Simulation summary

At the DD-PBE0 on HSE06 geometries level, a gallium substitutional on aluminum next to a carbon substitutional on nitrogen in wurtzite aluminum nitride [P6$_{3}$mc] (charge 0, spin 1/2, about C1 symmetry) shows an integrated spin density summed over all Al sites of 0.14 electrons, an integrated spin density summed over all C sites of 0.61 electrons, an integrated spin density summed over all Ga sites of 0.00 electrons and an integrated spin density summed over all N sites of 0.25 electrons.

At the r2SCAN on HSE06 geometries level, a lanthanum substitutional on aluminum next to a germanium substitutional on aluminum in sapphire (aluminum oxide) (charge 0, spin 1/2, about C1 symmetry) (remark: this charge is never the stable one) shows an integrated spin density summed over all Al sites of 0.01 electrons, an integrated spin density summed over all Ge sites of 0.40 electrons, an integrated spin density summed over all La sites of 0.00 electrons and an integrated spin density summed over all O sites of 0.59 electrons.